| Crystal | Space group | Case | Method | Remark | Result |
|---|---|---|---|---|---|
| Ge2SeS | Pmc2_1, No. 26 | - | r2SCAN+rVV10 | - | formation energy per atom -0.2 eV atom⁻¹ |
| lead sulfide (PbS) | Pnma, No. 62 | (0 1 1) facet, S-terminated, with Pb beneath | r2SCAN+rVV10 | - | outward relaxation of surface S atoms relative to the slab center -0.22 Å |
| barium zincate (BaZnO2) | Cmcm, No. 63 | (1 0 0) facet, BaZnO2-terminated, with BaZnO2 beneath, from the bulk band edges | HSE06 | - | ionization energy 4.9 eV |
| monoclinic Cu2SiS3 | - | Si antisite on the Cu site (Si_Cu), at (0, 0.09, 0), Wyckoff 4a | HSE06 | further charges may be stable | transition level (3+/1+) above Ev 0.22 eV; transition level (3+/1+) below Ec 2.23 eV; transition level (1+/1−) above Ev 1.32 eV; transition level (1+/1−) below Ec 1.14 eV |
| La5Tl3 | I4/mcm, No. 140 | (1 0 0) facet, La-terminated, with Tl beneath | r²SCAN | - | E_surf 0.9 J/m^2 |
| AgMg2InS4 | I-42m, No. 121 | (1 1 0) facet, AgInS2-terminated, with Mg2S2 beneath, from the bulk band edges | HSE06 | - | ionization energy 6.9 eV |
| Lu3ScO6 | R-3, No. 148 | Cl at the O position (Cl_O), 18f site at (0.03, 0.21, 0.4), most favorable growth conditions for the defect | r2SCAN with HSE06 band edges | - | E_form (EF at midgap) 0.08 eV |
| wurtzite gallium nitride | P6_3mc, No. 186 | Mn at the Ga position next to As at the N position (Mn_Ga–As_N) | r²SCAN | - | Eb for As_N[0] + Mn_Ga[2+] -> (As_N-Mn_Ga)[2+] (positive = bound) 1.06 eV; Eb for As_N[0] + Mn_Ga[1+] -> (As_N-Mn_Ga)[1+] (positive = bound) 1.06 eV; Eb for As_N[0] + Mn_Ga[0] -> (As_N-Mn_Ga)[0] (positive = bound) 0.87 eV; Eb for As_N[0] + Mn_Ga[1−] -> (As_N-Mn_Ga)[1−] (positive = bound) 0.07 eV |